Calculated properties

formula  symmetry  case  theory  remark  result
amorphous oxide with a metal composition of In:Ga:Zn = 2:1:3  -  O atom (neighbours Zn at 1.91 Å (which has 4 O), Zn at 1.93 Å (4 O), Zn at 1.96 Å (4 O); 3.11 Å from the defect) at an O vacancy (charge +2; the missing O was bonded to 2 In and 2 Zn; nearest metals Zn at 1.8 Å, In at 2.6 Å, Zn at 2.6 Å, In at 2.7 Å and In at 3.4 Å), 1 eV smearing, energy calibration from the experimental ZnO peak position  r2SCAN with a full core hole  not checked against measurements; a learned potential made the glass; includes a lasting rearrangement of the glass  peak absorption cross section at the oxygen K edge (1st peak out of 3) 0.84 Mb; oxygen K-edge photoabsorption cross section at peak 2 of 3 0.93 Mb; O K-edge NEXAFS cross section at the 3rd of 3 maxima 0.42 Mb
the gas-phase dissociative ionization e⁻ + Cu(NEt2) → Cu⁺ + NEt2 + 2 e⁻  -  -  CCSD(T)//ωB97X-D3(BJ)  not checked against measurements  thermochemical threshold Eth(0 K) 9.99 eV
isolated slab with 6 metal-atom layers built from bulk ferroelectric Pca21 ZrO2 in the (111) orientation  -  polar c axis, 1 OH⁻ and 1 H⁺ on the positive and negative faces respectively, doping 2 Al_Zr and 1 O vacancy per 46 Å², dopants in the slab center  r2SCAN on r2SCAN+rVV10 geometries  not checked against measurements; sensitive to the arrangement of H; its sign can depend on which middle layer the dopants took  doping-induced change in the vacuum level difference (positive polar surface minus negative polar surface) 0.28 eV
MgO  Fm-3m  Al on Mg's site next to B on Mg's site, charge +1, spin 1/2, about Cs symmetry, nucleus: Mg with 6 O at 2.04 to 2.12 Å and 1 B at 2.53 Å, 2.53 Å from the atom with the most spin  r2SCAN on HSE06 geometries  -  ²⁵Mg quadrupolar coupling constant CQ -1.44 MHz; Voronoi atomic spin population ρ 0.006 electrons
NTa2  P-31m, #162  Fe impurity, chemical potentials bounded by the elemental phases or spontaneous vacancy formation, competing compounds not considered  PBEsol on r2SCAN geometries  the same calculation in r2SCAN missed its lab check  activation energy for Ta-vacancy-mediated diffusion at equilibrium under Ta-rich conditions, referenced to the most stable site 5.53 eV; equilibrium activation energy for diffusion by the Ta vacancy mechanism, relative to its most stable site (N-rich limit) 3.95 eV
zinc-blende GaP  -  hydrogen interstitial defect next to a cadmium-on-gallium substitution, charge -1, spin 1/2, about C3v symmetry, nucleus: Ga with 4 P at 2.34 to 2.36 Å, 4.89 Å from the atom with the most spin, mean of 3 alike  hybrid DFT (HSE06)  this charge is never the stable one; the isotropic part lacks core polarization  principal value of A(⁶⁹Ga) closest to zero 31.8 MHz; middle principal value of A(⁶⁹Ga) by magnitude 32.0 MHz; ⁶⁹Ga principal hyperfine coupling constant (largest in magnitude) 35.0 MHz
gas-phase ligand exchange CoCp2 + Al(CH3)3 → Co(CH3)Cp + Al(CH3)2Cp  -  -  ωB97X-D3(BJ)  -  r(Co–C) of the reacting bond in the first reactant 2.08 Å; Mayer bond order of the first reactant's reacting cobalt–carbon bond 2.18; Hirshfeld atomic charge on cobalt in reactant 1 0.12 e; R_Al–C (reacting bond in reactant 2) 1.96 Å; second-reactant Mayer bond order for the Al–C bond that undergoes reaction 1.05; net atomic charge of Al in the second reactant from Hirshfeld analysis 0.59 e
fcc Pt  -  platinum-vacancy-assisted migration of platinum-site gold, path: the lowest for long-range travel  RPBE  a rival form or path lies close; the same calculation in PBEsol missed its lab check  ΔP_min, lowest principal value of the transition-state elastic dipole tensor less the orientational average of the ground-state one (P > 0 for expansion) -0.3 eV; intermediate principal value of the saddle-point elastic dipole tensor relative to the orientation-averaged ground state (positive = expansive) 3.1 eV; largest principal value of the saddle-point elastic dipole tensor relative to the orientationally averaged ground-state dipole tensor (positive for lattice expansion) 9.2 eV
near-interface V_N, SiO2 on the polar faces of Al0.25Ga0.75N  -  3.9 Å into the Al0.25Ga0.75N from interface 1, the metal face, (0001), of Al0.25Ga0.75N against SiO2, at a site bonded to 2 Al + 2 Ga  hybrid DFT (HSE06)  one site in one model; a metastable level; includes a wider rearrangement of the stack; not converged with the cell's size; an unsure charge correction; this method missed its lab check  defect level above the Al0.25Ga0.75N VBM for a change of charge from +3 to +2 with atoms frozen in the initial-state geometry 1.74 eV; reorganization energy in the final charge state, q = +3 → +2 1.08 eV; defect level above the Al0.25Ga0.75N VBM for a change of charge from +2 to +3 with atoms frozen in the initial-state geometry -0.34 eV; reorganization energy in the final charge state, q = +2 → +3 1.01 eV; 1D configuration coordinate offset ΔQ, charge states +3/+2 3.9 amu^½ Å
transition state of the gas-phase ligand exchange Rh(EtCp)(chd) + Al(CH3)3 → Rh(CH3)(chd) + Al(EtCp)(CH3)2  -  singlet path, step 1 of 2; chd: 1,3-cyclohexadiene  ωB97X-D3(BJ)  -  separation of the aluminum and carbon atoms between which the reaction forms a bond 2.42 Å; MBO of the Al–C bond that forms in the reaction 0.36
PtSi  Pnma, #62  freestanding 1.79 nm (001) film, 24 atomic layers, Si termination top and bottom, bulk-truncated d12(Si–Pt) = 0.66 Å  RPBE on rescaled r2SCAN geometries  not checked against measurements  energy per atom relative to the bulk crystal at 0 K 0.135 eV/atom; excess energy per unit nominal surface area at 0 K 1.25 J/m2
gaseous WCp2I2  -  -  ωB97X-D3(BJ)  -  permanent dipole moment 7.18 D
ZrO2/SiO2 on Si(001)  -  interstitial H (charge +1; 0.9 Å into the Si from the Si/SiO2 interface at the channel's upper face; nearest its centre are H at 0.0 Å, Si at 1.6 Å and Si at 1.6 Å) in a stack  PBEsol on HSE06 geometries  atoms' shifts narrowly missed their lab check; one small model of the interface  initial-state Si 2p BE shift due to the defect for the atom with the higher of 2 distinct values 4.0 Å from its center 0.34 eV; initial-state Si 2p BE with the defect minus that without it, for one atom 4.1 Å from the defect center 0.29 eV
In-Zn-O in the amorphous phase (In:Zn at. ratio 1:2)  -  O atom (bonded to 4 Zn; 3.01 Å from the defect) at an O vacancy holding one H (charge -1; as H on metal; the missing O was bonded to 2 In and 2 Zn; nearest metals Zn at 1.9 Å, In at 1.9 Å, Zn at 2.4 Å, In at 2.6 Å and Zn at 3.0 Å)  DFT (r2SCAN)  not checked against measurements; a learned potential made the glass; it may ionize in a larger cell; metals trap two of the electrons, and in HSE06 such forms are almost never as stable as charge +1; without the cell's charged background, about 0.2 eV higher per unit of positive charge; with the core hole its sign may differ  initial-state O 1s core-level shift (CLS) from the mean O binding energy in the defect-free film 0.22 eV; initial-state oxygen 1s core-electron binding energy minus that of the same atom without the defect -0.04 eV
4H-CSi  -  fluorine interstitial defect next to a sulfur-on-carbon substitution, 4H polytype, charge 0, spin 1/2, on the hexagonal site of C, about Cs symmetry, nucleus: C with 4 Si at 1.84 to 1.88 Å, 1.84 Å from the atom with the most spin  r2SCAN on HSE06 geometries  probably depends on the cell's size  Voronoi atomic spin population ρ 0.027 electrons
baddeleyite-type HfO2  -  yttrium-on-hafnium substitution next to a carbon-on-oxygen substitution, charge +2, spin 1/2, on the O site with 3 Hf at a mean 2.08 Å, about C1 symmetry, nucleus: O with 1 C at 1.37 Å, 1 Hf at 2.12 Å and 1 Y at 2.29 Å, 1.37 Å from the atom with the most spin  r2SCAN on HSE06 geometries  in a test radical the isotropic part was over 25% off the all-electron value  isotropic part of the ¹⁷O hyperfine tensor -23.2 MHz; uniaxial hyperfine constant b of the oxygen-17 nucleus (A∥ = a + 2b) -20.3 MHz
pristine Mo(110)  -  Cl atom (in Cl3OW; bonded to W, and to 2 Mo of the surface) of reacted WOCl4 (split into Cl3OW (on Mo) and Cl (on Mo)), surface concentration Γ = 0.89 nm⁻²  RPBE ΔSCF on r2SCAN+rVV10 geometries  its lab check passed, but had no case like this; other products may be lower  Cl 2p3/2 binding energy (referenced to the Fermi level, calibrated to one measured line) 199.78 eV
wurtzite AlN  P63mc  Be on Al's site next to Y on Al's site, charge 0, spin 1/2, about C1 symmetry, nucleus: Al with 4 N at 1.84 to 1.94 Å, 1.94 Å from the atom with the most spin  PBEsol on HSE06 geometries  -  ²⁷Al quadrupolar coupling constant 6.94 MHz; Voronoi atomic spin population ρ 0.002 electrons
beta-N4Si3  -  rhodium-on-silicon substitution, charge 0, spin 1/2, about Cs symmetry, nucleus: Si with 4 N at 1.71 to 1.72 Å, 3.11 Å from the atom with the most spin  PBEsol on HSE06 geometries  the isotropic part lacks core polarization  Si-29 contact hyperfine constant -11.9 MHz; axial component b of the ²⁹Si hyperfine tensor (A∥ = a + 2b) -1.66 MHz
O-precovered Ru(0001) (0.25 ML, hcp sites, 2×2)  -  surface Ru atom (bonded to O and 9 Ru, and to O of the adsorbate; 0.9 Å below the adsorbate-free surface's top heavy atom) beside intact adsorbed Hf(MeCp)2Me(OMe), surface concentration Γ = 0.57 nm⁻²  PBEsol ΔSCF on r2SCAN+rVV10 geometries  its lab check passed, but had no case like this; at best metastable, as a reacted form is lower  Ru 3d5/2 binding energy (referenced to the Fermi level, calibrated to one measured line) 280.21 eV; ΔBE(Ru 3d5/2) vs. the substrate peak 0.22 eV
gas-phase dissociative ionization e⁻ + YH(NMe2)2 → YH(NMe2)⁺ + NMe2 + 2 e⁻  -  -  PBE0-D3(BJ)//ωB97X-D3(BJ)  not checked against measurements  thermochemical threshold Eth(0 K) 9.12 eV
rutile F2Mg  P42/mnm, #136  gold-on-magnesium substitution, dopant-favourable growth limit, (Δμ_Au, Δμ_Mg) = (0, -8.31) eV with respect to the elements  r2SCAN with HSE06 band edges  not checked against measurements  formation energy (charge +1, Fermi level at VBM) -1.69 eV; formation energy (charge 0, Fermi level at VBM) 1.44 eV; formation energy (charge -1, Fermi level at VBM) 6.88 eV; formation energy (charge -2, Fermi level at VBM) 15.28 eV; formation energy for EF in the middle of the band gap 1.44 eV
the transition state of the gas-phase ligand exchange RhF6 + Zn(C2H5)2 → Rh(C2H5)F5 + Zn(C2H5)F  -  quartet path, step 1 of 2  ωB97X-D3(BJ)  -  separation of the zinc and fluorine atoms between which the reaction forms a bond 1.82 Å; MBO of the Zn–F bond that forms in the reaction 0.76
SiO2 on Si0.75Ge0.25(110) strained to Si  -  Si dangling bond (backed by three Si, a centre of the Pb family) with N in place of the Si near the interface, 1.0 Å into the Si0.75Ge0.25 from interface 1  HISS  one site in one model; one charge is only metastable; the same calculation in HSE06 missed its lab check  thermodynamic charge-state transition energy (0/-2) from the valence band top of Si0.75Ge0.25 1.88 eV
In-Ga-O in the amorphous phase (In:Ga at. ratio 2:1)  -  Ga atom (bonded to 4 O; 3.52 Å from the defect) at interstitial H (charge -1; as a hydroxyl; nearest metals Ga at 2.4 Å, In at 2.5 Å, In at 2.7 Å, In at 2.9 Å and In at 3.0 Å)  HSE06 on r2SCAN geometries  such values missed their lab check; a learned potential made the glass; the structure isn't a minimum in HSE06; it may ionize in a larger cell; metals trap two of the electrons, and in HSE06 such forms are almost never as stable as charge +1  gallium-71 quadrupolar coupling C_Q 16.6 MHz
Si-O bond breaking by HF2⁻(aq) in SiO2 modeled as a Si(OSiH3)F2-OSiH3 cluster  -  no further explicit waters, etchant at 1 mol/L, associative path  PBE0-D3(BJ)/SMD//B3LYP-D4  this method missed its lab check; the change with temperature is unreliable; with so few waters the barrier may be far off  per-bond log10 TST rate (rate in s⁻¹) for 1 M etchant at T = 80 °C 1.8
Al segregant at the Σ3 (111)[1-10] STGB in bcc W  -  area per solute atom of 0.70 nm²  DFT (r2SCAN)  only its sign was checked against measurements  solute-induced change in the work of separation per solute atom in the Rice-Wang model, solute staying where cleavage leaves it (negative = embrittling) -0.98 eV; change in work of separation per unit area (solute left in its as-cleaved position) -0.23 J/m2
Sc in place of one Ta atom 3.3 Å below the N-terminated ε-TaN(10-11) surface  -  -  rev-vdW-DF2  this method missed its lab check on pure metals  substitutional formation energy E_form (Sc supplied by solid scandium, Ta removed to solid tantalum) -0.46 eV
oxygen-deficient ferroelectric o-phase ZrO2 (Pca2_1), uncompensated, O-site vacancy fraction 1.56%  -  (001) orientation, +2% equibiaxial strain, Zr32O63 simulation cell, homogeneous P reversal via Pbcm, O traversing the metal-ion planes  r2SCAN+rVV10  -  mean anion travel with respect to the cation sublattice 0.723 Å; average effective charge carried by an anion during switching -2.09 e
bare, unpassivated (100) TiN  -  surface Ti atom (bonded to 5 N, and to O of the adsorbate; 0.1 Å below the adsorbate-free surface's top heavy atom; one of 4 alike) beside the adsorbed product of the step W(CO)6 → W(CO)5* + CO*, surface concentration Γ = 0.86 nm⁻²  PBEsol ΔSCF on r2SCAN+rVV10 geometries  its lab check passed, but had no case like this; the program warned about the relaxation's electronic state; its calibration, in a metal, may not carry over; the product may have lower forms  Ti 2p3/2 binding energy (referenced to the Fermi level, calibrated to one measured line) 454.94 eV
diamond cubic Si  -  substitutional selenium next to substitutional boron, total magnetic moment 0 μB for q = +1 and 1 μB for q = 0  hybrid DFT (HSE06)  such values missed their lab check  free-to-bound emission linewidth at 0 K (electron capture in charge state +1) 0.07 eV; photoluminescence linewidth at 0 K for recombination of a valence-band hole with the defect in charge state 0 0.08 eV
TiAlN2  I41/amd  S migration by the interstitial mechanism, at rest S takes a site of N and pushes that atom out  DFT (r2SCAN)  not checked against measurements; the small cell strains the interstitial, raising its energy; the small cell strains the saddle, raising its energy; a lower path may have been missed  migration barrier for 3D diffusion without ZPE correction 3.82 eV; migration energy for three-dimensional diffusion including zero-point energy 3.81 eV